| compound | symmetry | method | energy of formation [eV per atom] |
|---|---|---|---|
| CrRhP | P-62m | GGA-PBE | -0.54 |